Simulation summary

Formula & Symmetry & System & Functional & Remark & Enthalpy of formation [eV/atom] \\
\hline
In$_2$NaLiO$_2$ & P4/mmm, tetragonal & (1,1) superlattice & MACE-MPA-0 (machine-learned potential) & - & -1.11 \\
AlGaNAs & P3m1, trigonal & - & WC & - & -0.46 \\
LaGeSn & I$\bar{4}$m2, tetragonal & - & PBE & - & -0.60 \\
SnGeSTe & P4mm & - & PET-OMat-S (machine-learned potential) & - & -0.25 \\
Co$_2$Ni$_2$SiGe$_3$ & P1, triclinic & (2,2) superlattice & vdW-DF-cx & - & -0.32 \\
Mg$_4$ZnCdAs$_4$ & P$\bar{4}$m2, tetragonal & (2,2) superlattice & PET-OMat-S (machine-learned potential) & - & -0.38 \\
In$_3$GaTe$_2$Se$_2$ & P3m1, trigonal & - & LDA & doubtful: it includes the strain energy of another functional's geometry & -0.34 \\
Cd$_3$ZnTeSSe$_2$ & Pm, monoclinic & (2,2) superlattice & PBEsol & doubtful: the cells may differ in a second way, such as a distortion that only some of them made, so their differences needn't come from the stated change & -0.54 \\
Ni$_2$SbAs & P$\bar{6}$m2, hexagonal & - & PBE & doubtful: it includes the strain energy of another functional's geometry & -0.24 \\
Ga3PAsSb & P3m1 & - & PET-OMAD-S (machine-learned potential) & - & -0.23 \\
K$_2$SeBr$_3$Cl$_3$ & R3m, rhombohedral & (1,1) superlattice & PBE & - & -1.05 \\
Ta$_2$WCo & Fm$\bar{3}$m, cubic & - & LDA & doubtful: it includes the strain energy of another functional's geometry & -0.04 \\